Simulation summary

formula & system & functional & remark & Cl–Hf bond length to the surface [Å] & hydrogen-bond distance to the H of the donor O–H group [Å] & perpendicular height above the outermost heavy atom of the adsorbate-free substrate [Å] \\
\hline
hydroxylated ($\bar{1}$11) surface of monoclinic HfO$_2$ with 2.3 terminal and 2.3 bridging OH groups per nm² & Cl atom (bonded to Hf of the surface; accepting an H bond from O) of reacted ZrCl4 (split into Cl3Zr (on Hf and O) and Cl (on Hf)), coverage 0.76 × 10¹⁴ cm⁻² & r²SCAN+rVV10 & other products may be lower & 2.45 & 2.59 & 0.8 \\